Computed values

Compound & Symmetry & Case & Theory & Remark & Result \\
\hline
Al2O3 on (0001) 4H-SiC & - & mean line of the regular O atoms inside the amorphous Al2O3 in a stack & r2SCAN ΔSCF on HSE06 geometries & one small model of the interface & core-level O 1s binding energy (from the valence band maximum of 4H-SiC, calibrated to one measured line) 530.97 eV \\
non-crystalline In–Ga–Zn oxide with [In]:[Ga]:[Zn] = 2:1:2 & - & Ga atom (with a share of the trapped electrons; neighbours O at 1.88, 1.90 and 1.92 Å; nearest metal In at 2.59 Å; 2.57 Å from the defect) at an O vacancy holding one H (charge -1; as H on metal; the missing O was bonded to 2 Ga and 1 Zn; nearest metals Zn at 1.7 Å, Ga at 1.8 Å, Ga at 2.6 Å, Zn at 2.9 Å and In at 3.2 Å) & LAK on r2SCAN geometries & such values missed their lab check; a learned potential made the glass; it may ionize in a larger cell; metals trap two of the electrons, and in HSE06 such forms are almost never as stable as charge +1; includes a lasting rearrangement of the glass & quadrupole coupling C_Q of ⁷¹Ga -20.5 MHz; field-gradient asymmetry η 0.53 \\
1T-HfS2 & P-3m1, trigonal & Ru_Hf & r2SCAN+rVV10 with HSE06 band edges & a further charge may be stable & highest stable charge 1 e; lowest stable charge -2 e \\
gaseous WFCl2⁺ & - & triplet, cation of: dichlorofluorotungsten & ωB97X-D3(BJ) & a ground state's spin is unsure & zero-point energy 0.125 eV \\
an interstitial O2 molecule in amorphous In-Ga-Zn oxide (In:Ga:Zn = 1:3:2) & - & at a site beside a void where it rests at charge 0 as a triplet O2 molecule, with O bonded to no metal, and O bonded to no metal, Fermi level at the conduction band minimum, against O2 gas & HISS & a learned potential made the glass; not checked against measurements, and a related check on crystals missed; without dispersion; one site in one model & formation energy (charge 0) 1.06 eV; formation energy (charge -1) -0.06 eV; formation energy (charge -2) -0.86 eV \\
the gas-phase ion-pair formation e⁻ + NbCl2 → NbCl⁺ + Cl⁻ + e⁻ & - & - & ωB97M-V//ωB97X-D3(BJ) & not checked against measurements & thermochemical threshold energy at 0 K 8.59 eV \\
Ruddlesden-Popper Sr5Ti4O13 & - & (001) film clamped to the lattice of SrRuO3, space group Ccc2 & r2SCAN+rVV10 & not checked against measurements; its symmetry isn't settled & effective coordination number of Ti 6; largest displacement of Ti from its ideal site 0.06 Å; largest displacement of O from its ideal site 0.06 Å \\
the gas-phase ion-pair formation e⁻ + F3NO → NF3⁺ + O⁻ + e⁻ & - & - & PBE0-D3(BJ)//ωB97X-D3(BJ) & not checked against measurements & thermochemical threshold energy at 0 K 13.91 eV \\
reaction AlH2(Me-amd)* → AlH2* + Me-amd* on Al-terminated RuAl(100) & - & Me-amd: N,N'-dimethylacetamidinate & rev-vdW-DF2 & the saddle is mainly another motion than the bond's breaking & Al-N distance in the transition state (breaking bond) 2.11 Å; magnitude of the transition state's imaginary frequency (rigid slab) 252 cm-1; net Bader charge on the adsorbate in the transition state -0.85 e; zero-point correction to the forward barrier -0.06 eV \\
adsorbed HBr on clean In0.5Ga0.5As(110) & - & coverage 0.69 per nm², intact & HSE06-D3//r2SCAN+rVV10 & the same calculation in r2SCAN+rVV10 missed its lab check; the alloy is an ordered stand-in; at best metastable, as a reacted form is lower in r2SCAN+rVV10 & adsorption energy (negative if bound) -0.49 eV \\
single added Al atom in borophosphosilicate glass of composition B:P:Si = 3:2:14 & - & charge +1, Fermi level at mid-gap, mean over cells' lowest sites & DFT (r2SCAN) & not checked against measurements; the glass is a bond-switching model & solution energy (against bulk Al) -1.87 eV; solution energy (against a free Al atom) -5.46 eV \\
SiCl2CH3(ads) → CH3(ads) + SiCl2(ads) on CoSi2(111) with Si termination & - & - & harmonic transition-state theory on optB88-vdW//rev-vdW-DF2 & the same calculation in rev-vdW-DF2 missed its lab check on barriers & log10 of the forward rate constant in s⁻¹ (200 °C) 2.3; log10 of the forward rate constant in s⁻¹ (300 °C) 4.0; log10 of the forward rate constant in s⁻¹ (400 °C) 5.3; log10 of the backward rate constant in s⁻¹ (300 °C, per site at unit coverages) 5.5 \\